Calculated properties

At the PBEsol on HSE06 geometries level, Si on Hf's site next to a vacancy of O in HfO2 (space group Pca21) (charge -3, spin 1/2, on the O site with 3 Hf at a mean 2.10 Å, about C1 symmetry, nucleus: Hf with 7 O at 2.06 to 2.26 Å, 5.48 Å from the atom with the most spin) (remark: hardly checked against measurements for such a metal; the electron may be partly the host's own; the orbital term is left out, and may be large; the isotropic part lacks core polarization) shows an isotropic ¹⁷⁷Hf hyperfine coupling a of 24.0 MHz and an axial ¹⁷⁷Hf hyperfine coupling b (A∥ = a + 2b) of 0.72 MHz.

According to ωB97M-V//r²SCAN+rVV10, the ligand transfer F* + GaCl3 → Cl* + GaFCl2, which hands Cl to a top Al atom (originally bonded to 2 O and 2 F) on amorphous Al2O3 with 7.2 F per nm² (1.11 nm² cell) (remark: r2SCAN+rVV10 missed its lab check on barriers; a higher saddle may lie on the way; a lower path may exist; one patch of a glass that a learned potential made; the surface is metastable, as it has a lower form) has an activation barrier (from the adsorbed state) of 1.04 eV, a transition-state energy (relative to the separated reactants) of -0.48 eV, a reverse barrier (from the adsorbed products) of 0.01 eV and an overall barrier (largest rise from any state to a later one, desorption included) of 2.09 eV.

At the DFT (PBEsol) level, the band of the O-H stretch of weakly hydrogen-bonded OH bonded to Si (the lower in wavenumber of 2 such; one mode per cell) at the reacting site after the step O-SiMe3* + ZnEt2 → O-ZnEt* + SiMe3Et (earlier: SiMe3(NMe2) binds at O-H and loses NMe2 as HNMe2) on α-cristobalite SiO₂(101) surface with 4.9 single silanol groups per nm² (slab model with a cell area of 1.6 nm²) (remark: the product may have lower forms) shows a mean length of the stretching bonds of 0.984 Å.

At the RPBE on r²SCAN geometries level, the recoil ejection of Si from the surface of Si(111), with one H on each top Si atom, then modified (added HCl: 2.6 per nm²) (kick along the outward normal to the Si atom and not to its ligands, which has 1 Si-Si and 3 Si-Cl bonds to the surface or its ligands and lies 0.82 Å below the highest atom, 1.15 nm² cell at 0 K) (remark: the same calculation in r2SCAN missed its lab check on differences between elements' cohesive energies) shows a frozen-atom removal energy (to take neutral Si far away with every atom frozen) of 11.17 eV.